Calculations on alpha-UNa2O4 with r2SCAN yield a bulk modulus of 65 GPa.
With r2SCAN, we obtain for the (001) facet of Zr3Sc2Ge4 in P2_1/c, monoclinic a surface energy of 1.6 J/m².